First-principles data

| Compound | Symmetry | Theory | Resistivity times mean free path along worst axis [×10⁻¹⁶ Ω m²] |
|---|---|---|---|
| RhSc$_{3}$O | #63 | r²SCAN | 33.5 |